Computed values

Calculations on the complex formed by a carbon-for-oxygen substitution and an oxygen monovacancy in HfO4Zr (Pc, #7) (an ordered alloy, in its lowest form at each charge) with DD-r²SCAN (remark: its two charges lie on unlike sites or axes; not checked against measurements) yield a (0/2-) transition level above the valence band of 4.84 eV, a pressure coefficient of the (0/-2) transition level relative to the valence band maximum of 7 meV/GPa and a pressure coefficient of EC − ε(0/-2) of 7 meV/GPa.

With r²SCAN+rVV10, we obtain for Ge_B–V_N complex in free-standing monolayer h-BN (remark: such values missed their lab check) a (2+/+) double donor level above the valence band of -1.57 eV, a Fermi-level position of the +2/+1 charge-state transition, with the vacuum level as zero of -7.61 eV, a (+/0) donor level above the valence band of 0.35 eV, a Fermi-level position of the +1/0 charge-state transition, with the vacuum level as zero of -5.69 eV, a (0/-) acceptor level above the valence band of 4.25 eV and a Fermi-level position of the 0/-1 charge-state transition, with the vacuum level as zero of -1.79 eV.